First-principles data

- bare Cu(100), ordered monolayer of the alkyne C10H18 (R-C≡CH → RCC* + ½ H2, R = octyl), 5.26 molecules per nm², 2 per cell: optB88-vdW on rev-vdW-DF2 geometries (remark: not checked against measurements; noisy by about 0.05 eV) work function of the unfunctionalized surface 4.84 eV